formula; space group; functional; result
Sr2CuB2O6; C2/m; DFT (r2SCAN); "averaged Sr self-IFC 114 N/m; averaged Cu self-IFC 238 N/m; averaged B self-IFC 610 N/m; averaged O self-IFC 302 N/m"
NaGeTaO5; C2/c; DFT (r2SCAN); "averaged Na self-IFC 40 N/m; averaged Ge self-IFC 586 N/m; averaged Ta self-IFC 506 N/m; averaged O self-IFC 260 N/m"
NbLaNaKO5; P4/nmm; DFT (r2SCAN); "averaged K self-IFC 27 N/m; averaged Na self-IFC 72 N/m; averaged La self-IFC 193 N/m; averaged Nb self-IFC 632 N/m; averaged O self-IFC 185 N/m"
Bi2MgZrO6; R3; DFT (r2SCAN); "averaged Bi self-IFC 184 N/m; averaged Mg self-IFC 144 N/m; averaged Zr self-IFC 362 N/m; averaged O self-IFC 156 N/m"
WO2F; C2/c; r2SCAN+U; "averaged W self-IFC 589 N/m; averaged O self-IFC 249 N/m; averaged F self-IFC 145 N/m"
NbGd3O7; P-1; DFT (r2SCAN); "averaged Gd self-IFC 214 N/m; averaged Nb self-IFC 416 N/m; averaged O self-IFC 179 N/m"
calcite lutetium borate; -; DFT (r2SCAN); "averaged Lu self-IFC 228 N/m; averaged B self-IFC 616 N/m; averaged O self-IFC 321 N/m"
CrSr3N3; P63/m; DFT (r2SCAN); "averaged Sr self-IFC 90 N/m; averaged Cr self-IFC 606 N/m; averaged N self-IFC 203 N/m"
Ni3Y; R-3m; DFT (r2SCAN); "averaged Y self-IFC 118 N/m; averaged Ni self-IFC 128 N/m"
magnesium telluride; Pmmn; r2SCAN+rVV10; "averaged Mg self-IFC 78 N/m; averaged Te self-IFC 90 N/m"
Gd2Si2O7; Pnma; DFT (r2SCAN); "averaged Gd self-IFC 210 N/m; averaged Si self-IFC 743 N/m; averaged O self-IFC 295 N/m"
ULiN2; I41/amd; DFT (r2SCAN); "averaged Li self-IFC 47 N/m; averaged U self-IFC 384 N/m; averaged N self-IFC 146 N/m"
barium magnesium fluoride; Cmc21; DFT (r2SCAN); "averaged Ba self-IFC 113 N/m; averaged Mg self-IFC 200 N/m; averaged F self-IFC 94 N/m"
TaSr2N3; C2/c; DFT (r2SCAN); "averaged Sr self-IFC 100 N/m; averaged Ta self-IFC 665 N/m; averaged N self-IFC 219 N/m"
TiHf2N; Immm; DFT (r2SCAN); "averaged Hf self-IFC 196 N/m; averaged Ti self-IFC 193 N/m; averaged N self-IFC 239 N/m"
Sn2ClF3; P213; DFT (r2SCAN); "averaged Sn self-IFC 140 N/m; averaged Cl self-IFC 29 N/m; averaged F self-IFC 90 N/m"